First-principles data

crystal & symmetry & system & method & remark & result \\
\hline
amorphous In-Zn-O with In:Zn = 2:1 & - & Zn atom (bonded to 4 O; 3.96 Å from the defect) at an O vacancy holding one H (charge -1; as H on metal; the missing O was bonded to 2 In and 1 Zn; nearest metals In at 1.4 Å, In at 2.0 Å, Zn at 3.1 Å, Zn at 3.2 Å and In at 3.7 Å) & HSE06 on r2SCAN geometries & such values missed their lab check; a learned potential made the glass; metals trap two of the electrons, and in HSE06 such forms are almost never as stable as charge +1; includes a lasting rearrangement of the glass & ⁶⁷Zn NQCC (C_Q) 33.0 MHz \\
amorphous Ga-Zn-O with Ga:Zn = 2:1 & - & O atom (bonded to 2 Ga and 1 Zn; 2.59 Å from the defect) at an O vacancy with one H 2.5 Å away (charge -1; as H on metal; the missing O was bonded to 2 Ga and 2 Zn; the metals nearest to the vacant site are Zn at 1.6 Å, Ga at 2.1 Å, Ga at 2.2 Å, Zn at 2.4 Å and Ga at 3.6 Å) & HSE06 on r2SCAN geometries & such values missed their lab check; a learned potential made the glass; metals trap two of the electrons & C_Q (e²qQ/h) of ¹⁷O 5.27 MHz \\
alpha-gallium mononitride & - & complex of Fe substituting for Ga and Zn substituting for Ga, spin state with total moment 4 μB for defect charge 0 and 5 μB for defect charge -1, metastable form of the defect at charge 0 & DFT (r2SCAN) & such barriers missed their lab check, and real ones can be far lower & classical e⁻ capture barrier (CCD curve crossing, q_initial = 0) 0.72 eV; electron capture barrier from Marcus theory (initial charge state 0) 1.30 eV; hole capture barrier from Marcus theory (initial charge state -1) 0.03 eV \\
(0001) slab in vacuum with 7 cation layers cleaved from bulk wurtzite GaN (space group P6_3mc) & - & 2×2 slab, 3 OH⁻ on the positive face and 3 H⁺ on the negative face, 1 Sc on the Ga sublattice per 35 Å² cell, in the outermost cation layer next to the H⁺-covered face & one-shot HSE06 on r2SCAN+rVV10 orbitals and geometries & not checked against measurements; sensitive to the arrangement of H; the k-mesh can miss a band edge & ionization potential of the positively poled surface 5.69 eV; VBM depth below the vacuum level of the negative polar face 4.79 eV; electron affinity of the positive polar surface 2.60 eV; electron affinity of the negative polar surface 1.70 eV; computed energy band gap (counting any surface states) 3.09 eV \\
amorphous In-Ga-Zn oxide (In:Ga:Zn = 5:1:6) & - & O atom (of a hydroxyl; neighbours Zn at 2.04 Å (which has 4 O), Zn at 2.22 Å (5 O), In at 2.52 Å (6 O); H at 0.970 Å; 0.97 Å from the defect) at interstitial H (charge +1; as a hydroxyl; nearest metals Zn at 2.4 Å, Ga at 2.6 Å, Zn at 2.6 Å, Zn at 2.7 Å and In at 2.8 Å) & DFT (r2SCAN) & such values missed their lab check; a learned potential made the glass & C_Q (e²qQ/h) of ¹⁷O -6.29 MHz; η (EFG) 0.41 \\
α-quartz silicon(IV) oxide & #154 & complex of C substituting for Si and Zr substituting for Si, charge +1, spin 1/2, about C1 symmetry, nucleus: C with 3 O at 1.25 to 1.30 Å, part of the defect, 2.61 Å from the atom with the most spin & DD-PBE0 on HSE06 geometries & - & ¹³C isotropic hyperfine parameter a_iso -0.23 MHz; ¹³C anisotropic hyperfine parameter b (A∥ = a + 2b) 1.04 MHz; Voronoi atomic spin population ρ 0.000 electrons \\
gaseous SbI3 & - & name: antimony triiodide & binary-encounter-Bethe (BEB) theory on G0W0 levels//ωB97X-D3(BJ) & not checked against measurements & σ_ion (total, electron impact, 70 eV) 21.1 Å²; σ_ion (total, electron impact, 100 eV) 19.0 Å²; σ_ion (total, electron impact, 200 eV) 13.5 Å²; σ_ion (total, electron impact, 500 eV) 7.28 Å²; σ_ion (total, electron impact, 1000 eV) 4.26 Å² \\
Cl-passivated Ge(110) & - & neutral N atom on Ge's site, lateral cell area of 1.36 nm² & HSE06-D3(BJ)//r2SCAN+rVV10 & r2SCAN+rVV10 missed its lab check; includes a rearrangement of the surface; includes the strain of a crowded layer; its electronic state is in doubt; other bonds change too; the dopant has lost some of that site's bonds & surface segregation energy from the 6th atomic layer, negative if favorable -0.71 eV \\
second TS in the oxidation of the Si-Si linkage of the Si(SiH3)(OH)2-SiH3 Si cluster by H2O2 in aqueous solution & - & 4 further explicit waters, etchant at 1 mol/L, multistep oxidation; at this point: Si-O forms, Si-Si breaks, O-O breaks and H transfer & B3LYP-D4/C-PCM & - & Si-Si bond distance (bond to the leaving group) 2.450 Å; modulus of the imaginary frequency ωi 396 cm⁻¹ \\
germanium dangling bond with two Ge neighbors and one O neighbor, near the interface between Ge(001) and HfO2 & - & 0.4 Å into the Ge from interface 2, the lower (001) face of Ge against HfO2, total charge 0, reaction: among the atoms of Ge-H + HF, a step that breaks Ge-H, O-Hf, Hf-O, O-H and Hf-F and forms Ge-F, Hf-O and H-H & r2SCAN+rVV10 & one path at one site in one model; an end point may not be fully relaxed; may include a change elsewhere in the stack; the path dips below its start; not checked against measurements & energy of the final state relative to the initial state 1.14 eV \\
near-interfacial oxygen vacancy in the SiO2/Si(110) system & - & site in the amorphous SiO2 film, 4.3 Å off interface 1, CN = 2 (Si) & hybrid DFT (HSE06) & one site in one model; shallow levels aren't counted & thermodynamically stable charge state across the entire band gap of Si 0.00 e \\
interstitial O near the interface of HfO2/SiO2 on Si(110) & - & 3.5 Å into the amorphous HfO2 from interface 3, the second interface of SiO2 with HfO2, bonded to 1 Hf + 1 Si at charge 0, bonded to 2 Hf + 1 Si at charge -2 & hybrid DFT (HSE06) & one site in one model; one charge is only metastable; the defect moves or rebonds away from this site; its depth differs with its charge; this method missed its lab check; includes rebonding & configuration coordinate displacement ΔQ for the 0/-2 transition 24.9 amu^½ Å \\
ordinary Si–O bond in the vicinity of the interface of amorphous HfO2 on amorphous SiO2 & - & 1.3 Å into the amorphous SiO2 from interface 1, total charge 0, reaction: among the atoms of Si-O + HCl, a step that breaks Cl-H and forms O-H and Si-Cl & hybrid DFT (HSE06) & one path at one site in one model; a more direct path may be much lower; more than one step, with one saddle converged; not checked against measurements & forward activation energy 2.65 eV \\
W on Ga's site with added H near the interface of amorphous Al2O3 on β-Ga2O3(-201) & - & distance into β-Ga2O3 from interface 1: 2.3 Å & DFT (r2SCAN) & one site in one model; the passivant doesn't stay bonded at the defect; its depth differs with its charge; not checked against measurements & thermodynamic transition level ε(+4/+3) relative to the β-Ga2O3 VBM 1.63 eV; thermodynamic transition level ε(+3/+2) relative to the β-Ga2O3 VBM 2.40 eV \\
In-Ga-Zn oxide (amorphous, 2:1:1 metal atomic ratio) & - & interstitial H (charge -1) & DFT (r2SCAN) & not checked against measurements; a learned potential made the glass; without the cell's charged background, about 0.2 eV higher per unit of positive charge; with the core hole its sign may differ; some sites aren't minima in HSE06; some sites include a lasting rearrangement of the glass; most sites probably have a lower form & average over 32 defect sites of the mean initial-state O 1s core-level binding-energy shift of O atoms within 4 Å of the defect, relative to the same atoms without the defect -0.10 eV; initial-state chemical shift of the O 1s binding energy (average for neighbouring O atoms up to 4 Å from the defect, relative to their own defect-free values, lower end of the range over 32 sites) -0.21 eV; O 1s core-level shift ΔEB in the initial-state approximation, averaged over all O within 4 Å of the defect and referenced to those atoms without the defect (highest value among 32 sites) 0.16 eV \\
insertion channel of the gas-phase SiF2 + RuCl2(CO)3 reaction leading to Ru(SiClF2)Cl(CO)3 & - & - & CCSD(T)//ωB97X-D3(BJ) (ωB97X-V for some structures) & the same calculation in ωB97M-V missed its lab check on activation energies; part of the path wasn't followed, so the barrier may be higher; its basis overbinds saddles with such heavy atoms, so the barrier is probably too low & enthalpy of the singlet transition state for step 2 of 2 relative to the separated reactants at 298 K -228.9 kJ mol⁻¹ \\
reaction CH3CH(CH3)OH* → CH3CH(CH3)O* + H* on Ru(0001) precovered with 1.3 DMPD per nm² & - & 1.59 nm² cell, dmpd: 2,4-dimethylpentadienyl & rev-vdW-DF2 & - & O-H bond length in the transition state (breaking bond) 1.42 Å; absolute value of the transition-state imaginary frequency, frozen slab 1160 cm⁻¹; net adsorbate charge at the transition state from Bader analysis -0.40 e; zero-point energy correction to the forward activation energy -0.23 eV \\
amorphous In-Ga-Zn oxide (In:Ga:Zn = 1:1:2) & - & O atom (bonded to 2 In and 1 Zn; 2.55 Å from the defect) at an O vacancy holding two H (charge 0; as two H on metals; the missing O was bonded to 2 In and 2 Zn; nearest metals Zn at 1.8 Å, In at 2.2 Å, In at 2.4 Å, Zn at 2.6 Å and Ga at 3.3 Å) & LAK on r2SCAN geometries & such values missed their lab check; a learned potential made the glass & C_Q (e²qQ/h) of ¹⁷O 3.63 MHz \\
rhombohedral Bi2Se3 & R-3m & interstitial B & hybrid DFT (HSE06) & a lower state may be missing; spin-orbit coupling matters here, and is left out; this method missed its lab check & (+1/+3) defect level above the top of the valence band 0.80 eV; (+1/+3) defect level below the bottom of the conduction band 0.03 eV \\
amorphous Ga2O3 & - & Ga atom (bonded to 5 O; 2.84 Å from the defect) at interstitial H (charge -1; as a hydroxyl; nearest metals Ga at 2.5 Å, Ga at 2.5 Å, Ga at 2.8 Å, Ga at 2.9 Å and Ga at 3.1 Å) & DFT (r2SCAN) & such values missed their lab check; a learned potential made the glass; metals trap two of the electrons & NQCC C_Q for Ga-71 -18.1 MHz; η (EFG) 0.76 \\
clean hexagonal La2O3(0001) & - & ordered monolayer of the amine C4H11N (R-NH2 → RNH2*, R = butyl), grafting density 2.99 molecules/nm², 2 per simulation cell & rev-vdW-DF2 & this kind of calculation missed its lab check; such tilts were far too large & mean θ_tilt (tail axis to surface normal) 73.5 deg \\
amorphous Al2O3 on amorphous SiO2 & - & Si atom (bonded to 4 O at 1.56 to 1.77 Å; 2.7 Å from the defect's centre; 1.2 Å into the amorphous SiO2 from the interface) at an O vacancy (charge +2; 2.9 Å into the amorphous SiO2 from the interface) in a stack & PBEsol ΔSCF on HSE06 geometries & atoms' shifts narrowly missed their lab check; one small model of the interface; the frozen core made Si's shifts 12% too large in test molecules & Si 2p binding energy shift with respect to the same atom without the defect 1.99 eV; initial-state term of ΔEB(Si 2p) relative to the same atom in the defect-free model 1.97 eV; final-state relaxation contribution to the Si 2p BE shift vs. the same atom with no defect 0.02 eV \\
bond scission in (CH3)2NNH2* to give N(CH3)2* and NH2* on Mo(110) with a pre-existing CH2CHCHCH2 adlayer of density 1.8 nm⁻² & - & lateral cell area: 1.12 nm² & harmonic transition-state theory on optB88-vdW//rev-vdW-DF2 & the same calculation in rev-vdW-DF2 missed its lab check on clean surfaces' barriers; the layer has a lower arrangement that the search missed; may be too fast, as any rise to the separated fragments isn't counted & 200 °C forward rate constant, log10(k/s⁻¹) 13.0; 300 °C forward rate constant, log10(k/s⁻¹) 13.1; 400 °C forward rate constant, log10(k/s⁻¹) 13.1 \\
hydroxylated monoclinic ZrO2(-111), with 2.3 terminal OH, 2.3 bridging OH and 2.3 H2O per nm² & - & reaction O-H* + AlMe2(OiPr) → O-AlMe(OiPr)* + CH4 (first ligand exchange), 1.33 nm² cell & RPBE//r2SCAN+rVV10 & not checked against measurements & energy change on going from the separated reactants to the separated products -2.45 eV; best-site reaction energy including product desorption, from separated reactants to separated products (best of the sites found) -2.35 eV; energy of reaction from isolated reactants to adsorbed products, before any product desorbs -2.27 eV; desorption energy of the gaseous product -0.18 eV \\
gas-phase ion-pair formation e⁻ + MgCp(NEt2) → MgCp⁻ + NEt2⁺ (rearranged) + e⁻ & - & - & r2SCAN-D4//ωB97X-D3(BJ) & not checked against measurements & thermodynamic threshold energy at 0 K 7.29 eV \\
individual Hf atom on the (100) surface of Ni & - & - & RPBE & - & exchange-reaction energy with a surface atom -0.635 eV \\
solid Pd(C10H5F7NO)2 (C10H5F7NO has SMILES [O-]C(=Cc1ccccn1)C(F)(F)C(F)(F)C(F)(F)F) & - & crystalline molecular solid, P21/c symmetry, primitive-cell Z = 2 & r2SCAN-D4//rev-vdW-DF2 & the same calculation in rev-vdW-DF2 missed its lab check on differences between like compounds & ΔH_sub(298 K) 153.8 kJ mol⁻¹ \\
Ti(NMe2)4 adsorbed on Si(110), with one H on each top Si atom & - & non-dissociative adsorption, θ = 0.80 nm⁻² & r2SCAN+rVV10 & not checked against measurements & adsorbate binding energy Eb (more negative = stronger binding) -0.56 eV \\
T-phase (P42/nmc) Hf0.5Zr0.5O2 (110) film with 6 layers of metal ions and vacuum on both sides & - & orientation given in the axes of a 3.6 × 3.6 × 5.2 Å cell, Hf planes alternating with Zr planes, 1 HCl per surface, in-plane cell area 26 Å² & LDA on r2SCAN+rVV10 geometries & not checked against measurements; the bare film is only metastable; it may have no barrier to the lower form; only metastable & ΔE_ads per HCl vs. the bare slab (exothermic if negative) -2.306 eV \\
amorphous In-Ga-O with In:Ga = 1:5 & - & Ga atom (bonded to 4 O and 1 H; to 5 O without the defect; 1.75 Å from the defect) at an O vacancy holding one H (charge -1; as H on metal; the missing O was bonded to 3 Ga; nearest metals Ga at 1.7 Å, Ga at 1.8 Å, Ga at 2.2 Å, In at 3.2 Å and Ga at 3.4 Å) & DFT (r2SCAN) & not checked against measurements; a learned potential made the glass; metals trap two of the electrons, and in HSE06 such forms are almost never as stable as charge +1; without the cell's charged background, about 0.2 eV higher per unit of positive charge; with the core hole its sign may differ & initial-state Ga 1s binding energy relative to the average for gallium in the defect-free film -0.06 eV; Ga 1s binding energy shift without final-state effects, relative to the same atom in the absence of the defect -0.09 eV \\
gas-phase dissociation Ge(hmds)(OH) → Ge(hmds) + OH & - & hmds: bis(trimethylsilyl)amido & r2SCAN-D4//ωB97X-D3(BJ) & not checked against measurements & dissociation energy at 0 K 4.28 eV \\
rutile titanium(IV) oxide & - & complex of Ga substituting for Ti and a H interstitial, charge -1, spin 1/2, about C1 symmetry, nucleus: O with 3 Ti at 1.88 to 2.04 Å, 2.04 Å from the atom with the most spin & hybrid DFT (HSE06) & - & net p-electron spin within the atom's projector augmented-wave sphere -0.008 electrons \\